the (10-10) La3RhAg2In3 surface (P-62m) (13.0 Å slab) was studied in DFT-HSE06, where its theoretical E_gap equals 0.00 eV.